First-principles data

1. M-YTaO4 (C2/c): HSE06, of the electrons alone, at long wavelengths index of refraction (n) 2.019, optical anisotropy Δn 0.116
2. zinc-blende BeSe: r2SCAN, of the electrons alone, at long wavelengths index of refraction (n) 2.362, optical anisotropy Δn 0.000
3. BaPa2O6 (barium protactinium oxide) (No. 164): r2SCAN, of the electrons alone, at long wavelengths index of refraction (n) 2.201, optical anisotropy Δn 0.009
4. TaI3Br2 (No. 194): r2SCAN, of the electrons alone, at long wavelengths index of refraction (n) 1.990, optical anisotropy Δn 0.037